## Al(N(CH3)2)2(acac)(ads) on IrAl(110) (Al/Ir termination), acac: acetylacetonate
rev-vdW-DF2 results
shortest bond from adsorbate Al to surface Al: 3.09 Å
shortest bond from adsorbate C to surface Ir: 2.16 Å
shortest bond from adsorbate O to surface Al: 1.89 Å
shortest bond from adsorbate N to surface Ir: 2.25 Å
longest C-C bond length within the adsorbate: 1.52 Å
longest Al-O bond length within the adsorbate: 1.81 Å